Calculated properties

| formula | case | method | remark | result |
|---|---|---|---|---|
| the reaction H2O* → OH* + H* on Rh(111) precovered with 7.0 Cl per nm² | 1.01 nm² cell | rev-vdW-DF2 | not checked against measurements | ΔEr (each adsorbed species calculated separately) 0.99 eV |
| In2O3(111) (bixbyite, Ia-3, clean surface) | etch step HCl(g) → Cl (on 2 In) + H (on 1 O) (HCl splitting its H-Cl bond, starting over In and O), lateral cell size: 1.78 nm² | HSE06-D3(BJ)//r2SCAN+rVV10 | not checked against measurements | ΔE_rxn from isolated reactants to product -2.79 eV |
| amorphous phosphosilicate with a 1:8 phosphorus-to-silicon atom ratio (represented by Si32P4O74) | reaction Si-O + HBr → Si-Br + H-O of one molecule with one Si-O bond, representative scissile bond of 1.61 Å, attacked Si center 4-fold coordinated by O, departing O 2-fold by Si with a bond angle of 162° | r2SCAN+rVV10 | this method missed its lab check on reaction energies; the glass is a bond-switching model; the attacked bond doesn't fully break | E(product) − E(empty glass) − E(free molecule) 1.29 eV |
| Ge-terminated Si(001)-(2×1), clean apart from the reaction site, with Ge as the top atomic layer | reaction C(CH3)3* → H* + CH2C(CH3)2(g) (β-hydride elimination; the group's β H atom goes to a surface Ge atom that is two bonds from its site) at the two atoms of one dimer (Ge-C(CH3)3 and Ge-H), 2.36 nm² simulation cell | rev-vdW-DF2//r2SCAN+rVV10 | not checked against measurements; a state with two lone dangling bonds may have a lower, spin-polarized form | reaction energy with products still adsorbed 0.85 eV |